First-principles data

compound	space group	system	functional	remark	pair interaction energy (negative = attractive) [eV]
As2Hg3S3Se10Zn12	No. 8	middle pair	PET-OMat-S+D3(BJ) (machine-learned potential)	-	0.172
Na2Tl6TeBr7	Imm2	close pair	PET-MAD-S 1.6 (machine-learned potential)	doubtful	-0.220
B5CMo10	No. 67	middle pair	HSE06	doubtful: it includes the strain energy of another functional's geometry	0.047
In9Ga3SbSe11	P3	far pair	r2SCAN+D4	-	-0.286
Ga2Al5GeSb8	P1	close pair	PET-OMAD-S+D3(BJ) (machine-learned potential)	-	0.223
CMg12Se11	No. 1	pair in the close arrangement	HSE06	doubtful: it includes the strain energy of another functional's geometry	-1.245
Al7As2P6Si	No. 44	two widely spaced dopants	PBEsol	doubtful: the reference from which the result counts may be unsound	0.066
Ga9S3Se5Te	No. 157	middle pair	LDA	doubtful: it includes the strain energy of another functional's geometry	0.002
FeMg2Se4Te4Zn5	No. 8	pair in the close arrangement	r²SCAN	doubtful: the cells may differ in a second way, such as a distortion that only some of them made, so their differences needn't come from the stated change	-0.393
AsGa7InP7	No. 25	pair in the close arrangement	GFN1-xTB (tight binding)	doubtful: the cells may differ in a second way, such as a distortion that only some of them made, so their differences needn't come from the stated change	0.039
AlZn5SeTe5	Aem2	middle pair	PET-MAD-S 1.6+D3(BJ) (machine-learned potential)	-	0.842
As12Ga13Pb2Sb3	No. 8	pair in the close arrangement	LDA	doubtful: it includes the strain energy of another functional's geometry	-0.033